First-principles data

Calculations on Ag2NaRbSe2 [No. 12] with DFT-PBEsol yield a mean electron effective mass of 0.57 electron masses.

Calculations on KGaS2 [C2] with DFT-PBEsol yield a mean electron effective mass of 0.35 electron masses.

With r²SCAN+D3(BJ), we obtain for HIrS2 [No. 31] (remark: doubtful) a mean electron effective mass of 0.24 electron masses.

With DFT (r2SCAN), we obtain for stannite CuInMn2Se4 (+1% strain along the [110] axis, no transverse cell relaxation) a mean electron effective mass of 0.22 electron masses.

With DFT-PBEsol, we obtain for BrCs3O4S [No. 215] a mean electron effective mass of 0.46 electron masses.

With rVV10, we obtain for C6H10INO2 [P-1] (remark: doubtful: the cell isn't fully relaxed) a mean electron effective mass of 3.50 electron masses.

Calculations on Br6PdTe2 [No. 2] with rVV10 yield a mean electron effective mass of 0.71 electron masses.

With mBEEF, we obtain for C8H4Cr2Te8P2 [Cmce] (remark: doubtful) a mean electron effective mass of 0.61 electron masses.

Calculations on MgPRb [No. 129] with rSCAN yield a mean electron effective mass of 0.21 electron masses.

With OFR2, we obtain for gamma-lead tetragermanate (+3.6% uniaxial deformation along [100]) (remark: doubtful) a mean electron effective mass of 1.48 electron masses.

Calculations on Br2Cl2H2LiRb [No. 5] (-1.2% uniaxial deformation along [010]) with DFT (r2SCAN) yield a mean electron effective mass of 0.44 electron masses.

With PBEsol+D3(BJ), we obtain for Al2Mg2Se5 [No. 164] (at 3 gigapascals) (remark: doubtful) a mean electron effective mass of 0.18 electron masses.

Calculations on PbCd4Te5 [R3m] with DFT (r2SCAN) yield a mean electron effective mass of 0.17 electron masses.

Calculations on 1T-CCl2Sc2 [No. 164] with HSE06+D3(BJ) yield a mean electron effective mass of 0.55 electron masses.

With mBJ, we obtain for ordered AlP0.875As0.125 [No. 42] a mean electron effective mass of 0.36 electron masses.

Calculations on In6SSe5 [No. 156] with r²SCAN+D3(BJ) yield a mean electron effective mass of 0.13 electron masses.